DFT results

* CsLuSc<sub>2</sub>Hf<sub>2</sub>N<sub>6</sub> [P-3m1]: r2SCAN magnetization M 0.00 μ_B/atom